* Sc₆Si₂GeBr₆ (C2/m): vdW-DF-C09 (remark: doubtful: it includes the strain energy of another functional's geometry) energy of mixing from Sc2GeBr2 and Sc2SiBr2 in the R-3m structure 0.303 meV/atom